Calculated properties

PBEsol ΔSCF on r²SCAN+rVV10 geometries gives a surface Ti atom (bonded to 7 Si, and to C of the adsorbate; level with the adsorbate-free surface's top heavy atom) beside intact adsorbed SiMe3(NHSiMe3) on bare C54-TiSi2(001) (coverage 0.64 per nm²) (remark: its lab check passed, but had no case like this; the thin slab distorts; the surface is metastable, as it has a lower form; a bond of the surface opens) a Ti 2p3/2 BE shift from the substrate signal of 0.53 eV.
RPBE ΔSCF on r²SCAN+rVV10 geometries gives a surface Ti atom (bonded to 2 O and 3 N, and to O of the adsorbate; 1.2 Å below the adsorbate-free surface's top heavy atom; one of 2 alike) beside reacted O3 (split into O (on Ti) and O2 (on Ti)) on TiN(111) with a mixed O/OH termination (O:OH = 2:1) filling all sites of the next N layer (coverage 1.08 per nm²) (remark: its lab check passed, but had no case like this; an idealized termination; other products may be lower) a Ti 2p3/2 BE shift from the substrate signal of 0.32 eV.